| Formula | Case | Method | Remark | Result |
|---|---|---|---|---|
| I-doped ZnO (P63mc, 2.78% of O sites substituted, 1.2×10²¹ cm⁻³) | periodic neutral impurities, r2SCAN lattice of the undoped host | DFT (r2SCAN) | not checked against measurements | mean Δa/a0 (free cell) 0.945 %; fractional change in the c lattice constant if the supercell were relaxed 1.031 %; eigenstrain perpendicular to the c axis 0.902 %; Δa/a per unit doping concentration 8.04 Å3; calculated bandgap variation arising from impurity-induced lattice strain alone -0.044 eV |
| Ga-doped SiGe (F-43m, 8.7×10²⁰ cm⁻³, 3.7% of Si sites substituted) | long-range-ordered alloy, regularly spaced neutral dopants, constrained to the pristine r2SCAN cell | DFT (r2SCAN) | not checked against measurements | mean Δa/a0 (free cell) 0.079 %; Δa/a per unit doping concentration 0.91 Å3; calculated bandgap variation arising from impurity-induced lattice strain alone 0.004 eV |
| InGaZnO₄ (space group R3m) with 4% Al substitution on the In sublattice (4.9×10²⁰ cm⁻³) | crystal with separate Ga and Zn layers, periodically repeated neutral dopants, lattice parameters fixed at the undoped r2SCAN values | DFT (r2SCAN) | not checked against measurements | mean Δa/a0 (free cell) -0.184 %; fractional change in the c lattice constant if the supercell were relaxed -0.052 %; eigenstrain perpendicular to the c axis -0.250 %; Δa/a per unit doping concentration -3.75 Å3; calculated bandgap variation arising from impurity-induced lattice strain alone 0.018 eV |
| tin-doped silicon (Fd-3m) with a substitutional dopant concentration of 9.2×10²⁰ cm⁻³ (1.85 at.%) | periodic neutral impurities, r2SCAN lattice of the undoped host | DFT (r2SCAN) | - | mean Δa/a0 (free cell) 0.375 %; Δa/a per unit doping concentration 4.08 Å3 |